Calculated properties

Q: What does r2SCAN meta-GGA give for F_O in amorphous In-Ga-Zn-O (In:Ga:Zn = 3:2:1) (relative to half a molecule each of F2 and O2, electron chemical potential at the CBM, O site with original nearest neighbours Ga at 1.98, 2.11 Å and In at 2.12, 2.19 Å) (remark: a learned potential made the glass; not checked against measurements; one site in one model)?
A: The formation energy (charge +1) is -1.08 eV.

Q: What does B2GP-PLYP-D3(BJ)//ωB97X-D3(BJ) give for gaseous ReOCl (name: chlorooxorhenium) (remark: not checked against measurements)?
A: The vertical ionization energy is 9.12 eV, the adiabatic ionization energy is 9.06 eV, the adiabatic electron affinity is 2.14 eV and the anion vertical detachment energy is 2.31 eV.

Q: What does DFT-LDA give for scandium and fluorine co-doped monoclinic ZrO2 (P21/c) with cation-site and anion-site dopant fractions of 3.12% and 1.56% respectively (relaxed lattice parameters and positions (zero stress), one Zr31ScO63F SQS, no configurational averaging)?
A: The mean static permittivity (at fixed strain) is 19.2, the lowest principal static permittivity (at fixed strain) is 15.8, the middle principal static permittivity (at fixed strain) is 20.1 and the highest principal static permittivity (at fixed strain) is 21.8.

Task: estimate the transition-state theory on rev-vdW-DF2//r²SCAN+rVV10 (no better than guessing on published processes) result for the initial uptake of tricarbonyl(trimethylenemethane)ruthenium after the inhibitor aniline (100 Pa; a layer with a one-molecule gap in each cell wherever it stays) on bare Ru(0001) versus amorphous Si3N4 with 4.3 F and 4.3 NH per nm² (precursor pressure at the surface 10 Pa) (remark: this method missed its lab check on sticking probabilities; first steps on ideal surfaces, not a film's selectivity; one patch of a glass that a learned potential made; the limits are for a further step that takes 1 s or no time; the slab has a lower form; this approach missed its lab check on selectivity; uptake on Ru(0001) may be too high; uptake on fluorinated Si3N4 may be too low).
Answer: lower limit of log10 of the uptake rate on Ru(0001) over that on fluorinated Si3N4 (250 °C) 13.3, lower limit of log10 of the uptake rate on Ru(0001) over that on fluorinated Si3N4 (350 °C) 11.9, upper limit of log10 of the uptake rate on Ru(0001) over that on fluorinated Si3N4 (250 °C) 16.2 and upper limit of log10 of the uptake rate on Ru(0001) over that on fluorinated Si3N4 (350 °C) 15.1

Task: estimate the r²SCAN on HSE06 geometries result for the complex formed by an O-on-N substitution and a H interstitial defect in wurtzite aluminum nitride (charge +1, spin 1/2, about Cs symmetry, nucleus: O with 4 Al at 1.93 to 1.98 Å, part of the defect, 2.32 Å from the atom with the most spin) (remark: this charge is never the stable one; in a test radical the isotropic part was over 25% off the all-electron value).
Answer: isotropic ¹⁷O hyperfine coupling a -17.3 MHz and axial ¹⁷O hyperfine coupling b (A∥ = a + 2b) -4.47 MHz

Q: What does PBEsol + Boltzmann transport with a constant relaxation time give for hafnium diarsenide (No. 62) (relaxed using the r2SCAN functional, b the shortest axis and c the longest) (remark: the same calculation in r2SCAN missed its lab check on Hall coefficients for a constant mean free path; a component's sign depends on the scattering that is assumed; so anisotropic that a polycrystal's value can lie far from the mean)?
A: The ordinary weak-field Hall coefficient at 295 K (negative if electron-like) (field along a) is 82.3 ×10⁻¹⁰ m³/C, the ordinary weak-field Hall coefficient at 295 K (negative if electron-like) (field along b) is -33.8 ×10⁻¹⁰ m³/C, the ordinary weak-field Hall coefficient at 295 K (negative if electron-like) (field along c) is 19.2 ×10⁻¹⁰ m³/C and the ordinary weak-field Hall coefficient at 295 K (negative if electron-like) (averaged over directions) is 22.6 ×10⁻¹⁰ m³/C.

Q: What does harmonic transition-state theory on r²SCAN+rVV10//rev-vdW-DF2 give for the reaction TiCpCl3* → TiCl3* + (Cp)* on Al-terminated γ-TiAl(110) (remark: the same calculation in rev-vdW-DF2 missed its lab check on barriers; the energy of spin polarization is rev-vdW-DF2's; DFT didn't follow the whole path; the saddle is mainly another motion than the bond's breaking; the slab's lower magnetic state isn't used)?
A: The log10 of the forward rate constant in s⁻¹ (200 °C) is 1.5, the log10 of the forward rate constant in s⁻¹ (300 °C) is 3.3, the log10 of the forward rate constant in s⁻¹ (400 °C) is 4.6, the log10 of the backward rate constant in s⁻¹ (300 °C, per site at unit coverages) is 0.0 and the log10 of the reaction probability per collision from the gas (300 °C) is -6.0.

Task: estimate the r²SCAN+rVV10 result for the reaction O-SiHCl2* + H2O + H2O → O-SiHCl(OH)* + HCl + H2O (co-reactant's ligand exchange; following O-H* + SiHCl3 → O-SiHCl2* + HCl; the grafted Si is bonded to one O of the surface) on SiO2(101) surface (α-cristobalite) bearing 4.9 OH/nm² as single silanols (slab model with a 1.63 nm² lateral cell) (remark: not checked against measurements).
Answer: co-adsorption energy of both molecules before reaction (negative if bound) -1.37 eV, reaction energy (from the separated reactants to the separated products) -0.37 eV, reaction energy (from the separated reactants to the separated products, at the best site found) -0.42 eV, reaction energy (from the separated reactants to the adsorbed products, before desorption) -1.23 eV and desorption energy of both gaseous products 0.87 eV

Task: estimate the r²SCAN ΔSCF on r²SCAN+rVV10 geometries result for a Si atom (in C2H6ClSi; bonded to 2 C and Cl, and to O of the surface) of reacted SiMe2Cl2 (split into C2H6ClSi (on O) and Cl (with no bond to the surface)) on amorphous Al2O3 with 7.2 OH per nm² (coverage 0.90 per nm²) (remark: its lab check passed, but had no case like this; one small patch, and a learned potential made the glass; the surface is metastable, as it has a lower form; other products may be lower).
Answer: core-level Si 2p3/2 binding energy (from the vacuum level of the adsorbate-free surface, calibrated to one measured line) 107.21 eV

Q: What does harmonic transition-state theory on rev-vdW-DF2 give for the elementary step CH2CO* + * → CH2C* + O* on Ru(0001) (remark: this method missed its lab check on barriers)?
A: The log10 of the forward rate constant in s⁻¹ (200 °C) is 2.7, the log10 of the forward rate constant in s⁻¹ (300 °C) is 4.5, the log10 of the forward rate constant in s⁻¹ (400 °C) is 5.8, the log10 of the backward rate constant in s⁻¹ (300 °C, per site at unit coverages) is -5.0 and the log10 of the reaction probability per collision from the gas (300 °C) is 0.0.

Task: estimate the HSE06 hybrid DFT result for interstitial B in diamond cubic Si (Fd-3m) (charge 0, spin 1/2, about Cs symmetry, nucleus: B with 4 Si at 1.98 to 2.14 Å, part of the defect and with the most spin) (remark: this charge is never the stable one; in a test radical the isotropic part was over 25% off the all-electron value).
Answer: principal ¹¹B hyperfine value (smallest in size) 14.2 MHz, principal ¹¹B hyperfine value (middle in size) 14.3 MHz, principal ¹¹B hyperfine value (largest in size) 78.1 MHz and core-polarization part of the isotropic ¹¹B hyperfine coupling -30.7 MHz

Task: estimate the r²SCAN+rVV10 result for the reaction B-N + NH3 → B-NH2 + H-N of one molecule with one B-N bond in amorphous sp²-bonded BN (at one 1.5 Å bond picked as typical, with the attacked B bonded to 3 N, and the leaving N to 3 B at angles of 114° and 115° to the bond, in the product) (remark: the glass is a bond-switching model; other bonds change too).
Answer: Bader charge of the attacked B 2.27 e, Bader charge of the leaving N -1.88 e, Bader charge of the molecule's N -1.74 e and Bader charge of the transferred H 0.40 e

Task: estimate the ωB97X-D3(BJ) result for the transition state of the gas-phase reaction Mo(N(CH3)2)4 + SiH3NHSiH3 → Mo(N(SiH3)2)(N(CH3)2)3 + HN(CH3)2 (singlet path; second reactant: a molecular model of an imide bridge; surface modeled: silicon nitride).
Answer: Mo-N distance (breaking bond) 2.14 Å, Mo-N Mayer bond order (breaking bond) 0.61, H-N distance (breaking bond) 1.23 Å, H-N Mayer bond order (breaking bond) 0.51, Mo-N distance (forming bond) 2.51 Å and Mo-N Mayer bond order (forming bond) 0.29

Q: What does harmonic transition-state theory on RPBE//rev-vdW-DF2 give for the reaction Ni(cyclo[CCHCHCHCH])(Cp)* → Ni(Cp)* + cyclo[CCHCHCHCH]* on Si-terminated NiSi2(111)?
A: The log10 of the forward rate constant in s⁻¹ (200 °C) is 7.1, the log10 of the forward rate constant in s⁻¹ (300 °C) is 8.0, the log10 of the forward rate constant in s⁻¹ (400 °C) is 8.6 and the log10 of the backward rate constant in s⁻¹ (300 °C, per site at unit coverages) is 3.5.

Task: estimate the TASK on r²SCAN geometries result for the (111) nanotwin three interplanar spacings thick in zinc telluride (No. 216) (two interfaces together, periodic repeat of 53 Å) (remark: not checked against measurements; a shift away from the gap comes only from the repetition).
Answer: calculated band gap narrowing -0.002 eV, valence band edge relative to the perfect crystal's 0.006 eV and conduction band edge relative to the perfect crystal's 0.009 eV

Task: estimate the rev-vdW-DF2 with HSE06 band edges result for an Er-on-Hf substitution in ferroelectric orthorhombic hafnium dioxide (using elemental reference phases for the atomic chemical potentials) (remark: the guest's 4f shell is frozen; not checked against measurements).
Answer: formation energy with Fermi level in mid gap 0.56 eV and most stable charge with Fermi level in mid gap -1 e

Task: estimate the r²SCAN ΔSCF on r²SCAN+rVV10 geometries result for a surface Mo atom (bonded to O and 10 Mo, and to S of the adsorbate; 1.1 Å below the adsorbate-free surface's top heavy atom) beside intact adsorbed PhSH on Mo(110) with one threefold-site O atom per two top-layer Mo atoms (2×1 periodicity) (surface coverage 0.89 nm⁻²) (remark: its lab check passed, but had no case like this).
Answer: core-level Mo 3d5/2 binding energy (from the Fermi level, calibrated to one measured line) 228.08 eV, core-level Mo 3d5/2 binding-energy shift (relative to the substrate's own line) 0.19 eV, initial-state part of the Mo 3d5/2 shift (relative to the substrate's own line) 0.34 eV and final-state (screening) part of the Mo 3d5/2 shift (relative to the substrate's own line) -0.15 eV

Q: What does DLPNO-CCSD(T)/CBS//B3LYP-D4 plus ωB97M-V/SMD solvation give for the reaction Si(OH)(CH3)2(OSiH3) + H2O → Si(OH)2(CH3)2 + SiH3(OH) in aqueous solution (undissociated species, c = 1 mol/L, pure H2O as implicit solvent only) (remark: checked against only a few measurements)?
A: The Gibbs energy of reaction at 25 °C is 8.8 kJ/mol.

Q: What does rev-vdW-DF2 give for SiMe3Cl adsorbed on TiN(111), with a full layer of O in the places of the next N, and H on one O in three (coverage 1.08 per nm², intact) (remark: not checked against measurements; an idealized termination)?
A: The adsorption energy (negative if bound) is -0.56 eV.

Task: estimate the r²SCAN-D4//ωB97X-D3(BJ) result for electron-impact ion-pair formation of Ca⁺ and Br⁻ from gas-phase CaBr (remark: not checked against measurements).
Answer: thermochemical threshold energy at 0 K 6.48 eV

Q: What does transition-state theory on optB88-vdW//r²SCAN+rVV10 give for the reaction NH2* + toluidine → C7H8N* + NH3 (toluidine = p-toluidine) on amorphous Si3N4 surface with 4.3 NH2 nm⁻² and 4.3 NH nm⁻² (1.16 nm² supercell, gas pressure 10 Pa) (remark: r2SCAN+rVV10 missed its lab check on sticking probabilities; crowded by its periodic images; its edge-sharing tetrahedra may be unusually reactive; one patch of a glass that a learned potential made; the slab has a lower form; with estimated vibrations)?
A: The log10 of the rate constant of the reaction from the adsorbed state in s⁻¹ (250 °C) is -4.5.

Task: estimate the LDA on r²SCAN geometries result for the superlattice intrinsic stacking fault on (111) in Al3Sc (Pm-3m) (with a shift of 1/3[-1-12], under 3% tensile strain along the plane's normal, counting the work against that constant stress) (remark: the same calculation in r2SCAN missed its lab check).
Answer: fault energy 270 mJ/m²

Task: estimate the harmonic transition-state theory on rev-vdW-DF2 result for AlCl2I* → AlClI* + Cl* on Al/Ir-terminated IrAl(110) (remark: this method missed its lab check on barriers; the saddle has no imaginary mode on a rigid slab; the saddle is mainly another motion than the bond's breaking).
Answer: log10 of the forward rate constant in s⁻¹ (200 °C) 7.8, log10 of the forward rate constant in s⁻¹ (300 °C) 8.6, log10 of the forward rate constant in s⁻¹ (400 °C) 9.2, log10 of the backward rate constant in s⁻¹ (300 °C, per site at unit coverages) 11.3 and log10 of the reaction probability per collision from the gas (300 °C) 0.0

Q: What does rev-vdW-DF2//r²SCAN+rVV10 give for the reaction Cl* + H* → HCl(g) (recombinative desorption) at neighbouring atoms of two dimers in one row (Ge-Cl and Ge-H) on otherwise H-covered Si(001)-2×1, with its top three layers of Ge (2.36 nm² cell) (remark: r2SCAN+rVV10 missed its lab check on barriers; the saddle may be that of another motion)?
A: The activation barrier is 1.72 eV, the reverse barrier (from the adsorbed products) is 0.12 eV and the overall barrier (largest rise from any state to a later one, desorption included) is 1.93 eV.